formula & space group & system & functional & remark & result \\
\hline
MgCrVO4 & Imma & - & DFT (r2SCAN) & - & calculated E_gap 0.57 eV \\
Zn3Re4Si5O6N10 & R3m & - & DFT (PBEsol) & - & formation energy -1.13 eV per atom \\
CsNi3In5 & P6/mmm & - & r2SCAN+rVV10 & - & magnetic moment per atom 0.00 μB per atom \\
Li3Ba2AgTe4 & Pmc21 & - & r2SCAN+rVV10 & - & crystal density 5.24 g/cm³; energy above the lowest-energy combination of other phases 12 meV per atom; energy of cohesion 3.63 eV per atom \\
TlIn7P8 & P-42m & - & r2SCAN+rVV10 & - & crystal density 5.07 g/cm³; energy above the lowest-energy combination of other phases 28 meV per atom; energy of cohesion 3.36 eV per atom \\
TiSn2 & P6222 & - & hybrid DFT (HSE06) & - & crystal density 7.69 g/cm³; energy above the lowest-energy combination of other phases 87 meV per atom \\
Sc2Zr2Mn3Ni3Ru2 & P-6m2 & - & DFT (r2SCAN) & - & crystal density 7.53 g/cm³; energy above the lowest-energy combination of other phases 99 meV per atom; energy of cohesion 5.01 eV per atom; DOS(E_F) 0.77 per eV per atom \\
La6UN8 & Fm-3m & - & DFT (r2SCAN) & - & calculated minimum direct band gap 0.77 eV \\
Ni13FeO14 & P-1 & - & r2SCAN+U & - & formation energy -1.24 eV per atom \\
Sr4HfTiGe2O12 & P3221 & - & hybrid DFT (HSE06) & - & calculated E_gap 4.28 eV \\
RhAsSe & Pca21 & - & r2SCAN+rVV10 & - & volume per atom 17.6 Å^3/atom \\
W9Se6S11 & C2/m & - & hybrid DFT (HSE06) & - & calculated E_gap 1.21 eV \\
BiRuS & P21/c & elements: metals & r2SCAN+rVV10 & - & lowest antisite pair formation energy 4.78 eV \\
CsNi2Te3 & R-3m & - & r2SCAN+rVV10 & - & volume per atom 29.6 Å^3/atom \\
BaBi2O4 & C2/c & - & r2SCAN+U & - & rigidity modulus 11 GPa; elastic modulus (E) 27 GPa \\
Mg3In2Cl8 & R-3m & - & r2SCAN+rVV10 & - & formation energy -1.82 eV per atom \\
Ti2TaO2N & C2/m & - & DFT (r2SCAN) & - & crystal density 7.97 g/cm³; energy above the lowest-energy combination of other phases 185 meV per atom; energy of cohesion 6.82 eV per atom; DOS(E_F) 0.12 per eV per atom \\
YMgBePN4 & I-4 & - & DFT (r2SCAN) & - & crystal density 4.23 g/cm³; energy above the lowest-energy combination of other phases 74 meV per atom; energy of cohesion 5.29 eV per atom \\
KSc35As28Te14 & P-3 & - & DFT (r2SCAN) & - & formation energy -1.46 eV per atom \\
SnNb2O7 & C2/c & - & DFT (r2SCAN) & - & formation energy -2.58 eV per atom \\
Pt3Ge & I4/mcm & - & DFT (r2SCAN) & - & formation energy -0.31 eV per atom \\
Sr8Zn4Ta3SbO20F4 & P1 & - & r2SCAN+rVV10 & - & formation energy -2.98 eV per atom \\
Li4MgCd2ZnTe4Br4 & Pmc21 & - & DFT (r2SCAN) & - & volume per atom 29.7 Å^3/atom \\
WC-type zirconium monotelluride & - & (21-31) facet & DFT (r2SCAN) & - & E_surf 0.95 J m-2 \\
Ac3GeS2 & C2/c & (10-1) facet & DFT (r2SCAN) & - & work function Φ 2.48 eV \\
Co5MnAu6O12 & C2/m & - & r2SCAN+U & - & magnetic moment per atom 0.00 μB per atom \\
Hg2Sb2O7 & Fd-3m & (111) surface & DFT (r2SCAN) & may be polar & E_surf 1.41 J m-2 \\
sodium niobium oxide & Cc & - & DFT (r2SCAN) & with most of the surface rearranged & ECS flatness 1.71 \\
AgRu2O4 & Pnma & - & DFT (r2SCAN) & - & crystal density 8.04 g/cm³; energy above the lowest-energy combination of other phases 203 meV per atom; energy of cohesion 4.65 eV per atom; DOS(E_F) 0.29 per eV per atom \\
tungsten(IV) oxide & P63/mmc & (0001) facet & r2SCAN+rVV10 & - & IP 6.29 eV \\
Sr3As8Te3 & C2/m & - & r2SCAN+rVV10 & - & calculated E_gap 0.00 eV \\
Sc10MgZr5Ru10Ag9 & I4 & (001) facet, slab: large & BEEF-vdW, on RPBE's structures & - & ΔE_ads of H* (DFT, BEEF-vdW) -0.08 eV; adsorption energy ΔE_ads of CO calculated with the BEEF-vdW functional -0.34 eV; BEEF-vdW adsorption energy difference E_ads(H) − E_ads(CO) 0.27 eV \\